{"formula": "gaseous Ru(acac)2(CO)", "case": "name: bis(acetylacetonato)(carbonyl)ruthenium", "xc": "ωB97M-V without VV10//ωB97X-D3(BJ)", "dipole moment [D]": 1.73}
{"formula": "CH3OH(ads) → CH3O(ads) + H(ads) on NiAl(110) with mixed Al/Ni termination", "xc": "r2SCAN+rVV10//rev-vdW-DF2", "remark": "the same calculation in rev-vdW-DF2 missed its lab check", "activation barrier from the adsorbed reactant [eV]": 0.58, "energy of the transition state relative to the gas-phase reactant [eV]": -0.24}
{"formula": "Si(001)-(2×1)-H surface with SB steps (rebonded)", "case": "reaction Si3H8(g) + H* → Si2H5* + SiH4(g) (exchange with a surface group; the molecule's Si atom gives one of its own H atoms to the leaving group, and takes the surface's) at a surface Si atom that is rebonded to a step, periodic surface cell, 4.73 nm²", "xc": "transition-state theory on ωB97M-V//r2SCAN+rVV10 with a CCSD(T) cluster correction", "remark": "not checked against measurements", "log10 of the rate constant of crossing the barrier in s⁻¹ (from the adsorbed state, 800 °C)": 3.8, "log10 of the rate constant of crossing the barrier in s⁻¹ (from the adsorbed state, 1000 °C)": 5.1}
{"formula": "Cl/Ge(001)-(2×1), Cl-covered everywhere but the reaction site", "case": "reaction H* + H* → H2(g) (recombinative desorption) at the two atoms of one dimer (Ge-H and Sn-H), periodic surface cell, 2.56 nm²", "xc": "rev-vdW-DF2//r2SCAN+rVV10", "remark": "r2SCAN+rVV10 missed its lab check on barriers; the surface rearranged as it relaxed", "activation barrier [eV]": 1.44, "reverse barrier (from the adsorbed products) [eV]": 1.03}
{"formula": "tetragonal P42/nmc Hf0.5Zr0.5O2 with Sr substituting 3.12% of the cation sites and charge-compensating vacancies on 1.56% of the O sites", "case": "film constrained in plane to the (111) net of the polar phase, biaxially strained by -2%, own lowest-energy orientation, alloy modeled by one Zr16Hf15SrO63 SQS", "xc": "r2SCAN+rVV10", "remark": "not checked against measurements; the tetragonal cell is distorted, and is tetragonal only on average", "mean optical permittivity": 4.86}
{"formula": "the aqueous cleavage of the Ge-H bond of GeH(SiH3)F-H (a cluster model of SiGe) by OH⁻", "case": "3 further explicit waters, etchant at 1 mol/L, associative path", "xc": "B3LYP-D4/C-PCM", "remark": "this method missed its lab check; ωB97M-V's barriers for Ge and SiGe are far above those from measured etch rates", "Gibbs energy rise at 25 °C (between the two points that set ωB97M-V's barrier) [kJ/mol]": 104.8}
{"formula": "reaction Al(hfac)I2* → Al(hfac)I* + I* on Al-terminated θ-CuAl2(001)", "case": "hfac: hexafluoroacetylacetonate", "xc": "harmonic transition-state theory on RPBE//rev-vdW-DF2", "remark": "an earlier saddle may be higher", "log10 of the backward rate constant in s⁻¹ (300 °C, per site at unit coverages)": 11.9, "log10 of the reaction probability per collision from the gas (300 °C)": 0.0}
{"formula": "underdense amorphous InGaZnO4 of density 4.75 g/cm³", "case": "In atom (bonded to 5 O; 3.95 Å from the defect) at an O vacancy (charge 0; the missing O was bonded to 1 In, 1 Ga and 1 Zn; nearest metals In at 1.7 Å, Ga at 1.7 Å, Zn at 2.4 Å, Ga at 3.0 Å and Zn at 3.7 Å)", "xc": "LAK on r2SCAN geometries", "remark": "such values missed their lab check, which had only other elements; a learned potential made the glass", "quadrupole coupling C_Q of ¹¹⁵In [MHz]": 347}
{"formula": "gas-phase reaction Ni(Me-amd)2 + H2O → Ni(OH)(Me-amd) + HMe-amd", "case": "Me-amd: N,N'-dimethylacetamidinato", "xc": "PBE0-D3(BJ)", "remark": "not checked against measurements; the saddle lies below the separated products; the products need a change of spin; the barrier from the reactants' complex may be much higher", "activation enthalpy at 298 K (one step, from separated reactants) [kJ/mol]": 19.1, "activation entropy at 298 K and 1 bar (one step, from separated reactants) [J/(mol K)]": -144}
{"formula": "amorphous In-Ga oxide (In:Ga = 2:1)", "case": "In atom (neighbours O at 2.08, 2.12, 2.13, 2.27, 2.34 and 2.38 Å; H at 2.12 Å; nearest metal Ga at 3.07 Å; 2.12 Å from the defect) at interstitial H (charge 0; as H on metal; nearest metals In at 2.1 Å, Ga at 2.7 Å, In at 2.8 Å, In at 3.2 Å and Ga at 3.2 Å)", "xc": "r2SCAN", "remark": "a learned potential made the glass; the structure isn't a minimum in HSE06; this form is never the stable one in HSE06", "net s spin on the atom (in its PAW sphere) [electrons]": -0.007, "net p spin on the atom (in its PAW sphere) [electrons]": 0.001, "net d spin on the atom (in its PAW sphere) [electrons]": 0.010}
{"formula": "substitutional Ti at a lattice site 4.0 Å below the stepped Mo(321) surface", "xc": "BEEF-vdW on rescaled rev-vdW-DF2 geometries", "remark": "the same calculation in rev-vdW-DF2 missed its lab check on pure metals", "substitution energy (Ti taken from solid Ti, Mo returned to solid Mo) [eV]": -0.82}
{"formula": "amorphous HfO2 surface with an OH density of 6.7 nm⁻²", "case": "reaction O-H* + Hf(MeCp)2Me(OMe) → O-Hf(MeCp)2(OMe)* + CH4 (Hf(MeCp)2Me(OMe) = methoxo(methyl)bis(methylcyclopentadienyl)hafnium) at a full inhibitor layer of butanethiol (bound by BuSH + OH* → C4H9S* + H2O; 3.3 per nm²), 10 Pa gas pressure, 1.19 nm² cell", "xc": "transition-state theory on rev-vdW-DF2//r2SCAN+rVV10", "remark": "not checked against measurements; a surface atom is drawn up, over an unknown barrier; an unconfirmed saddle; one patch of a glass that a learned potential made; the separated products may be too high; with estimated vibrations", "log10 of the net rate per site in s⁻¹, ignoring competing reactions (150 °C)": -26.1, "log10 of the net rate per site in s⁻¹, ignoring competing reactions (250 °C)": -22.1, "log10 of the net rate per site in s⁻¹, ignoring competing reactions (350 °C)": -19.3}